Simulation summary

crystal & case & method & remark & result \\
\hline
amorphous SnO2 & reaction Sn-O + HCl → Sn-Cl + H-O of one molecule with one Sn-O bond, at one 2.05 Å bond picked as typical, with the attacked Sn bonded to 6 O, and the leaving O to 3 Sn at angles of 102° and 130° to the bond, in the product & r2SCAN+rVV10 & a learned potential made the glass; other bonds change too; the molecule falls apart with no barrier & q_Bader(attacked Sn) 2.51 e; q_Bader(leaving O) -1.33 e; Bader charge q of the Cl from the incoming molecule -0.63 e; Bader charge on the transferred H atom 0.66 e \\
amorphous ZnSnO₃ network & reaction Sn-O + H2 → Sn-H + H-O of one molecule with one Sn-O bond, at one 2.18 Å bond picked as typical, with the attacked Sn bonded to 6 O, and the leaving O to 1 Zn and 2 Sn at angles of 96° and 118° to the bond, before the molecule comes & r2SCAN+rVV10 & a learned potential made the glass & q_Bader(attacked Sn) 2.52 e; q_Bader(leaving O) -1.29 e \\